crystal & space group & theory & remark & enthalpy of mixing ΔH$_{mix}$ from the I4/m end members NiCu$_{4}$ and NiAg$_{4}$ [meV atom⁻¹] \\
\hline
NiCuAg3 & Cm & LDA & doubtful: it includes the strain energy of another functional's geometry & 51.86 \\